[harmonic transition-state theory on optB88-vdW//rev-vdW-DF2] dissociation of adsorbed SiFI2 into adsorbed SiI2 and F on Si/Ti-terminated C54 TiSi2(131) (a < b < c setting) (remark: the same calculation in rev-vdW-DF2 missed its lab check on barriers; the barrier may be far too high, as the path may not begin at the reactant's lowest pose; further bonds break past the saddle): base-10 logarithm of the forward reaction rate constant in s⁻¹ at 200 °C = 7.6, base-10 logarithm of the forward reaction rate constant in s⁻¹ at 300 °C = 8.4, base-10 logarithm of the forward reaction rate constant in s⁻¹ at 400 °C = 9.1, log10 kb (s⁻¹ per site, unit coverages) at 300 °C = 7.4
[harmonic transition-state theory on rev-vdW-DF2] *RuO3 → *RuO2 + *O on Ru(0001) predosed with carbon to 3.9 atoms nm⁻², 1.02 nm² cell (remark: this method missed its lab check on clean surfaces' barriers; the layer rearranges into a higher form than its reference, and a lower one may exist; an adsorbed state may be short-lived; the search may have missed a lower arrangement of the layer): base-10 logarithm of the forward reaction rate constant in s⁻¹ at 200 °C = 12.3, base-10 logarithm of the forward reaction rate constant in s⁻¹ at 300 °C = 12.5, base-10 logarithm of the forward reaction rate constant in s⁻¹ at 400 °C = 12.6